Calculations on the (100) surface of RuAuGe2 (space group Pmn21) (3.7 Å film) with LDA yield an average DOS within approximately ±0.2 eV of the Fermi level of 0.858 states/eV per atom.
With PBE, we obtain for the ThCr2Si2-type BaPd2As2 (1 0 0) surface (space group I4/mmm, #139) (6.8 Å thin film) an average DOS within approximately ±0.2 eV of the Fermi level of 0.584 states/eV per atom.
With PBEsol, we obtain for the D019 MoRh3 (0001) surface (space group P63/mmc, #194) (8.7 Å thin film) an average DOS within approximately ±0.2 eV of the Fermi level of 1.305 states/eV per atom.
With LDA, we obtain for RuCoGeSi (space group P21) an average DOS within approximately ±0.2 eV of the Fermi level of 0.707 states/eV per atom, a spin polarisation in the vicinity of the Fermi level of -13.91 % and a maximum spin magnetic moment on a single atom of 0.495 Bohr magnetons.